Computed values

Compound & Symmetry & Case & Functional & Remark & Result \\
\hline
NaCl-type magnesium selenide & - & uniaxial strain ∥ [001]: +2.4% & LDA & - & energy relative to the unstrained structure 3.843 meV/atom; uniaxial stress (+ tensile, − compressive) 2.528 GPa \\
In2GaN3 & P-3m1 & -1.5% uniaxial strain along [0001] & PET-OMat-S+D3(BJ) (machine-learned potential) & - & energy relative to the unstrained structure 2.963 meV/atom; uniaxial stress (+ tensile, − compressive) -5.367 GPa \\
MgC2 & P42/mnm & -0.8% biaxial strain in the (110) plane & PBEsol & - & energy relative to the unstrained structure 1.244 meV/atom; average in-plane stress (tensile positive) -1.713 GPa \\
hexagonal diamond silicon & P6$_{3}$/mmc & under biaxial strain of +1% in the (11$\bar{2}$0) plane & PET-OMAD-S (machine-learned potential) & - & energy relative to the unstrained structure 2.352 meV/atom; average in-plane stress (tensile positive) 1.842 GPa \\
Zn$_{2}$PN$_{3}$ & Cmc2$_{1}$ & under biaxial strain of +2% in the (010) plane & r2SCAN & - & energy relative to the unstrained structure 9.497 meV/atom; average in-plane stress (tensile positive) 7.156 GPa \\
MnCo2Sn & Fm-3m & -1.5% biaxial strain in the (001) plane & HSE06 & doubtful & energy relative to the unstrained structure 4.139 meV/atom; average in-plane stress (tensile positive) -2.741 GPa \\
B2PSb & R3m & +2% uniaxial strain along [11-20] & PBEsol & - & energy relative to the unstrained structure 4.525 meV/atom; uniaxial stress (+ tensile, − compressive) 4.734 GPa \\
Ba$_{2}$CdB$_{2}$O$_{6}$ & C2/m & under uniaxial strain of +3% in the [010] direction, other dimensions fixed & r²SCAN+rVV10 & - & energy relative to the unstrained structure 7.935 meV/atom; uniaxial stress (+ tensile, − compressive) 6.106 GPa \\
C54 titanium disilicide & Fddd & uniaxial strain ∥ [100]: +1.2% & MACE-MPA-0 (machine-learned potential) & - & energy relative to the unstrained structure 1.437 meV/atom; uniaxial stress (+ tensile, − compressive) 2.731 GPa \\
metacinnabar (mercury sulfide) & - & [110], [001] shear strain component = +3.6% & rMS-RPBEl & - & energy relative to the unstrained structure 2.658 meV/atom; shearing stress (τ) 0.889 GPa \\
MgPt5 & Cmmm & -0.75% uniaxial strain along [100] & PET-OMAD-S (machine-learned potential) & - & energy relative to the unstrained structure 0.424 meV/atom; uniaxial stress (+ tensile, − compressive) -1.202 GPa \\
Ga$_{2}$AlBP$_{4}$ & Amm2 & uniaxial strain ∥ [010]: -3% & GFN1-xTB (tight binding) & - & energy relative to the unstrained structure 6.975 meV/atom; uniaxial stress (+ tensile, − compressive) -3.877 GPa \\
CrB-type niobium monoboride & Cmcm & under biaxial strain of -0.8% in the (001) plane & SevenNet-0 (machine-learned potential) & - & energy relative to the unstrained structure 1.627 meV/atom; average in-plane stress (tensile positive) -2.821 GPa \\
hexagonal zinc telluride & P6$_{3}$mc & uniaxial strain ∥ [11$\bar{2}$0]: -1.5% & PBEsol & - & energy relative to the unstrained structure 1.395 meV/atom; uniaxial stress (+ tensile, − compressive) -1.016 GPa \\
Zn5S3SeTe & R3m & +3% biaxial strain in the (10-10) plane & r2SCAN & - & energy relative to the unstrained structure 14.73 meV/atom; average in-plane stress (tensile positive) 3.492 GPa \\
MgCd$_{2}$HgS$_{4}$ & I$\bar{4}$2m & under biaxial strain of +1% in the (001) plane & PBEsol & - & energy relative to the unstrained structure 0.693 meV/atom; average in-plane stress (tensile positive) 0.454 GPa \\
MgAg$_{2}$SiTe$_{4}$ & I$\bar{4}$2m & under biaxial strain of -2% in the (100) plane & r2SCAN & - & energy relative to the unstrained structure 3.396 meV/atom; average in-plane stress (tensile positive) -0.875 GPa \\
ordered Ge$_{0.5}$Si$_{2.5}$C & Pmm2 & uniaxial strain ∥ [100]: +1.2% & mBEEF & - & energy relative to the unstrained structure 1.614 meV/atom; uniaxial stress (+ tensile, − compressive) 3.044 GPa \\
LiSO3F & C2/m & +1.5% biaxial strain in the (001) plane, other dimensions held & r²SCAN+D3(BJ) & - & energy relative to the unstrained structure 0.999 meV/atom; average in-plane stress (tensile positive) 0.843 GPa \\
Cd4SSeTe2 & R3m, rhombohedral & -0.5% (0001) biaxial strain & PET-MAD-S 1.6 (machine-learned potential) & - & energy relative to the unstrained structure 0.375 meV/atom; average in-plane stress (tensile positive) -0.387 GPa \\
Cd$_{3}$HgS$_{2}$Se$_{2}$ & R3m & under biaxial strain of +1% in the (10$\bar{1}$0) plane & r2SCAN & - & energy relative to the unstrained structure 1.242 meV/atom; average in-plane stress (tensile positive) 0.729 GPa \\
InGa4PAs4 & R3m & -0.75% biaxial strain in the (0001) plane & r²SCAN+D4 & - & energy relative to the unstrained structure 1.340 meV/atom; average in-plane stress (tensile positive) -1.260 GPa \\
GaBAs$_{2}$ & P3m1 & under biaxial strain of +1.2% in the (0001) plane & PET-OMAD-S+D3(BJ) (machine-learned potential) & - & energy relative to the unstrained structure 3.281 meV/atom; average in-plane stress (tensile positive) 2.421 GPa \\
MgBi$_{4}$O$_{8}$ & P$\bar{1}$ & under biaxial strain of -1% in the (001) plane & PET-OMAD-S+D3(BJ) (machine-learned potential) & - & energy relative to the unstrained structure 1.676 meV/atom; average in-plane stress (tensile positive) -1.883 GPa \\